HSE06 on r2SCAN geometries gives an O atom (bonded to 2 Ga and 1 Zn; 2.82 Å from the defect) at an O vacancy holding one H (charge +1; as H on metal; the missing O was bonded to 2 Ga and 1 Zn; nearest metals Ga at 1.9 Å, Zn at 2.7 Å, Ga at 3.1 Å, Zn at 3.2 Å and Ga at 3.3 Å) in a-InGaZnO₄ (low density, 5.24 g/cc) (remark: such values missed their lab check; a learned potential made the glass) a NQCC C_Q for ¹⁷O of -4.97 MHz.